First-principles data

According to PBEsol with a finer k-mesh on r2SCAN+rVV10 geometries, a polar Pca2_1 Hf0.5Zr0.5O2(001) slab between the Ti faces of two TiN(111) electrodes shorted together (single-domain ordered alloy with 8 cation layers, abrupt contacts to rock-salt TiN strained to the film's lattice, zero of polarization at cubic fluorite, polarized toward the top contact, where 1/2 O is added per outermost cation) (remark: not checked against measurements; the reference film became distorted at an interface; includes any change in the interface's reconstruction) has a ΔE vs. stoichiometric interface (ref. O2, 0 K, no correction) of -5.07 eV per O added.